First-principles data

## La4Y2Sn3N2 in Imm2
r²SCAN results
E_mix (ref. La6Sn3N2 and Y6Sn3N2, both I4/mmm): 37.20 meV atom⁻¹